Calculated properties

orthorhombic LaPdIn$_2$ in Cmcm was studied in PBE, where its magnetic moment equals 0.00 μB per atom.

Within HSEsol, Cs₅PtCl₃ in No. 189 is found to have a formation energy of -1.31 eV per atom.

Within PBE, monoclinic LiB$_2$F$_7$ in C2 is found to have a density of 2.26 g/cm³, an energy above competing phases of 20 meV/atom and a cohesive energy of 5.11 eV/atom.

Within r2SCAN, cubic Ti$_3$SbH$_3$ in Pm-3n is found to have a magnetic moment of 0.00 μB per atom.

Within HSEsol, tetragonal Ag$_4$PbSnTe$_4$ in P4mm is found to have an energy above competing phases of 21 meV/atom.

Within HSE06, orthorhombic BaSi$_6$N$_8$ in Imm2 is found to have a calculated least direct gap of 4.94 eV.

Within r2SCAN, rhombohedral NaYSe$_2$ in R-3m is found to have a magnetic moment of 0.00 μB per atom.

Within r2SCAN+rVV10, tetragonal FeGaN$_2$ in I-42d is found to have a density of 5.67 g/cm³, an energy above competing phases of 57 meV/atom and a cohesive energy of 4.78 eV/atom.